With PBEsol ΔSCF on r²SCAN+rVV10 geometries, we obtain for a surface N atom (bonded to 2 H and Si, and to Zn of the adsorbate; donating an H bond to N; level with the adsorbate-free surface's top heavy atom) beside the adsorbed product of the step N-H* + ZnEt2 → N-ZnEt* + C2H6 on β-Si3N4(0001) termination carrying 6.0 NH2 + 6.0 NH per nm² (coverage 0.67 per nm²) (remark: its lab check passed, but had no case like this; the product may have lower forms) a core-level N 1s binding energy (from the vacuum level of the adsorbate-free surface, calibrated to one measured line) of 402.52 eV and a core-level N 1s binding-energy shift (relative to the substrate's own line) of 1.97 eV.
With PBEsol ΔSCF on r²SCAN+rVV10 geometries, we obtain for an N atom (bonded to 2 C) of intact adsorbed 1,2,4-triazole on Ru(0001), with a full layer of H in fcc hollows (coverage 0.99 per nm²) (remark: its lab check passed, but had no case like this; a charge-transfer final state, so the main line may lie higher) a core-level N 1s binding energy (from the Fermi level, calibrated to one measured line) of 399.10 eV.
Calculations on an N atom (in C8H25N4Sn; bonded to 2 C and Sn; one of 2 alike) of reacted Sn(NMe2)4 (turned into C8H25N4Sn (with H from the slab, on O)) on a-SiO2 (4.1 OH/nm²) (coverage 0.69 per nm²) with r²SCAN ΔSCF on r²SCAN+rVV10 geometries (remark: its lab check passed, but had no case like this; one small patch, and a learned potential made the glass; the surface is metastable, as it has a lower form; other products may be lower) yield a core-level N 1s binding energy (from the vacuum level of the adsorbate-free surface, calibrated to one measured line) of 403.22 eV.
Calculations on a surface N atom (bonded to 2 H and Al; accepting 2 H bonds from N, donating an H bond to N; level with the surface's top heavy atom; one of 6 alike) of AlN(10-10) slab with each top Al terminated by a single NH2 and each top N by a single H with HSE06 ΔSCF on r²SCAN+rVV10 geometries (remark: its lab check passed, but had no case like this) yield a core-level N 1s binding energy (from the vacuum level, calibrated to one measured line) of 401.88 eV and a core-level N 1s binding-energy shift (relative to the substrate's own line) of 0.94 eV.
With HSE06 ΔSCF on r²SCAN+rVV10 geometries, we obtain for an N atom (bonded to 2 C and Zr, and to Hf of the surface) of intact adsorbed ZrCp(NMe2)3 on a-HfO2 (6.7 OH/nm²) (coverage 0.84 per nm²) (remark: its lab check passed, but had no case like this; one small patch, and a learned potential made the glass; a bond of the surface opens) a core-level N 1s binding energy (from the vacuum level of the adsorbate-free surface, calibrated to one measured line) of 402.67 eV.
With PBEsol ΔSCF on r²SCAN+rVV10 geometries, we obtain for an N atom (bonded to 2 C and Sn, and to Mo of the surface; one of 2 alike) of intact adsorbed Sn(NMe2)4 on Mo(110), with half a layer of O in threefold hollows (2×1) (coverage 0.89 per nm²) (remark: its lab check passed, but had no case like this) a core-level N 1s binding energy (from the Fermi level, calibrated to one measured line) of 398.60 eV.
With PBEsol ΔSCF on r²SCAN+rVV10 geometries, we obtain for an N atom (bonded to 2 C and Si; one of 2 alike) of gaseous bis(diethylamino)silane (SiH2(NEt2)2) (isolated molecule) a core-level N 1s binding energy (from the vacuum level, calibrated to one measured line) of 403.69 eV and a core-level N 1s binding-energy shift (relative to N bonded to 3 H in gaseous NH3) of -1.83 eV.
With HSE06 ΔSCF on r²SCAN+rVV10 geometries, we obtain for an N atom (in C2H8NSi; bonded to 2 C and Si, and to Zn of the surface) of reacted SiH3(NMe2) (split into C2H8NSi (on O and Zn) and H (on Ga)) on bare amorphous InGaZnO4 (coverage 0.86 per nm²) (remark: its lab check passed, but had no case like this; one small patch, and a learned potential made the glass; other products may be lower) a core-level N 1s binding energy (from the vacuum level of the adsorbate-free surface, calibrated to one measured line) of 405.62 eV.
With PBEsol ΔSCF on r²SCAN+rVV10 geometries, we obtain for an N atom (bonded to 2 C and Zr, and to Ti of the surface; one of 3 alike) of intact adsorbed Zr(NMe2)4 on bare TiN(100) (coverage 0.86 per nm²) (remark: its lab check passed, but had no case like this; the hole is probably overscreened in this small cell) a core-level N 1s binding energy (from the Fermi level, calibrated to one measured line) of 399.16 eV and a core-level N 1s binding-energy shift (relative to the substrate's own line) of 1.73 eV.